- amorphous SiO2 slab bearing 4.1 OH per square nanometer of surface, band of the Si-O stretch of OH bonded to Si (mixed with the motion of the slab's own bonds; bend of OH bonded to Si; the higher in wavenumber of 2 such; one mode per cell) at the reacting site after the step O-H* + O-Si(nPr)Cl2* → (O)2Si(nPr)Cl* + HCl (earlier: Si(nPr)Cl3 binds at O-H and loses Cl as HCl), 1.5 nm² supercell: PBEsol (remark: not checked against measurements; one small patch, and a learned potential made the glass; the product may have lower forms; rough, from few k-points) IIR per cell (in-plane, x + y) 400 km/mol